Simulation summary

We ran r2SCAN on an O atom (bonded to 3 Ga and 1 Zn; 3.90 Å from the defect) at interstitial H (charge -1; as a hydroxyl; nearest metals Zn at 2.3 Å, Ga at 2.4 Å, Zn at 2.9 Å, In at 2.9 Å and Ga at 3.0 Å) in amorphous indium gallium zinc oxide with an atomic ratio of In:Ga:Zn = 1:2:1 (remark: such values missed their lab check; a learned potential made the glass; metals trap two of the electrons, and in HSE06 such forms are almost never as stable as charge +1; includes a lasting rearrangement of the glass) and found that its ¹⁷O quadrupole coupling C_Q (eQV_zz/h) is 2.22 MHz and its electric-field-gradient (EFG) asymmetry η is 0.69.

We ran LAK on r2SCAN geometries on an O atom (bonded to 3 In at 2.03 to 2.16 Å) in amorphous indium gallium zinc oxide with an atomic ratio of In:Ga:Zn = 10:1:1 (sample 2, generated by quenching, no defect introduced) (remark: such values missed their lab check; a learned potential made the glass) and found that its ¹⁷O quadrupole coupling C_Q (eQV_zz/h) is 4.61 MHz.

When an O atom (bonded to 1 In, 1 Ga and 2 Zn; 3.23 Å from the defect) at an O vacancy (charge +2; the missing O was bonded to 1 In, 1 Ga and 2 Zn; nearest metals Zn at 2.0 Å, Ga at 2.1 Å, Zn at 2.1 Å, In at 2.9 Å and Zn at 3.1 Å) in InGaZnO4 in a low-density amorphous state at 4.75 g/cm³ is calculated with r2SCAN (remark: such values missed their lab check; a learned potential made the glass), the ¹⁷O quadrupole coupling C_Q (eQV_zz/h) is 3.80 MHz and the electric-field-gradient (EFG) asymmetry η is 0.81.

We ran LAK on r2SCAN geometries on an O atom (bonded to 2 Ga and 1 Zn at 1.86 to 2.04 Å) in amorphous In-Ga-Zn oxide (In:Ga:Zn = 1:3:2) (defect-free, quenched sample 1) (remark: such values missed their lab check; a learned potential made the glass) and found that its ¹⁷O quadrupole coupling C_Q (eQV_zz/h) is -3.35 MHz.

When an O atom (bonded to 2 In and 1 Ga; 3.74 Å from the defect) at interstitial H (charge -1; as H on metal; nearest metals Ga at 1.8 Å, In at 2.0 Å, Zn at 2.5 Å, In at 3.1 Å and Ga at 3.2 Å) in amorphous In-Ga-Zn oxide (In:Ga:Zn = 2:1:1) is calculated with LAK on r2SCAN geometries (remark: such values missed their lab check; a learned potential made the glass; usually not the lowest form at this charge), the ¹⁷O quadrupole coupling C_Q (eQV_zz/h) is 3.95 MHz.

When an O atom (bonded to 1 In, 1 Ga and 2 Zn at 1.96 to 2.11 Å) in amorphous indium gallium zinc oxide with an atomic ratio of In:Ga:Zn = 2:2:1 (sample 7, generated by quenching, no defect introduced) is calculated with r2SCAN with semicore states (remark: such values missed their lab check; a learned potential made the glass), the ¹⁷O quadrupole coupling C_Q (eQV_zz/h) is -1.58 MHz.

We ran r2SCAN with semicore states on an O atom (bonded to 4 In at 2.05 to 2.42 Å) in amorphous In2O3 (defect-free, quenched sample 1) (remark: such values missed their lab check; a learned potential made the glass) and found that its ¹⁷O quadrupole coupling C_Q (eQV_zz/h) is 1.57 MHz.

We ran LAK on r2SCAN geometries on an O atom (bonded to 1 In and 3 Zn; 3.49 Å from the defect) at interstitial H (charge -1; as a hydroxyl; nearest metals In at 2.4 Å, Zn at 2.5 Å, In at 2.6 Å, Zn at 2.6 Å and Ga at 3.5 Å) in amorphous indium gallium zinc oxide with an atomic ratio of In:Ga:Zn = 1:1:4 (remark: such values missed their lab check; a learned potential made the glass; it may ionize in a larger cell; metals trap two of the electrons, and in HSE06 such forms are almost never as stable as charge +1) and found that its ¹⁷O quadrupole coupling C_Q (eQV_zz/h) is 2.93 MHz.